Computed values

Crystal & System & Functional & Remark & Spin-up minus spin-down s-electron count in the atomic PAW sphere [electrons] & p-projected spin density integrated over the atomic PAW sphere [electrons] & net spin of d character in the atom's projector augmented-wave sphere [electrons] \\
\hline
low-density non-crystalline InGaZnO$_4$ (mass density 5.53 g/cm³) & In atom (neighbours O at 2.05, 2.07, 2.11 and 2.12 Å; nearest metal Zn at 3.09 Å; 2.28 Å from the defect) at an O vacancy (charge +1; the missing O was bonded to 1 In, 1 Ga and 2 Zn; nearest metals Ga at 1.8 Å, Zn at 2.0 Å, In at 2.3 Å, Zn at 2.6 Å and Ga at 3.5 Å) & HSE06 on r²SCAN geometries & a learned potential made the glass; this form is never the stable one in HSE06 & 0.016 & 0.007 & 0.005 \\